First-principles data

ordered CdSe₀.₁₂₅Te₀.₈₇₅ in R3m, Va_Te× center (site 4 of 7), supercell size: 48 atoms / HSE06 hybrid DFT / mean outward shift of the defect site's first shell of neighbours: -0.392 Å / largest shift of a host atom: 0.806 Å
Mn₂PtTi in P4/mmm, Va_Pt× center, supercell size: 32 atoms / r2SCAN meta-GGA / mean outward shift of the defect site's first shell of neighbours: 0.013 Å / largest shift of a host atom: 0.033 Å
Al₃In₄P₅Sb₂ in Cm, Va_In× center (site 3 of 4), supercell size: 42 atoms / r2SCAN meta-GGA / mean outward shift of the defect site's first shell of neighbours: -0.352 Å / largest shift of a host atom: 0.592 Å
LaPtPdAl2 in P4/nmm, neutral Pt vacancy, 30-atom cell / r2SCAN meta-GGA / mean outward shift of the defect site's first shell of neighbours: 0.136 Å / largest shift of a host atom: 0.151 Å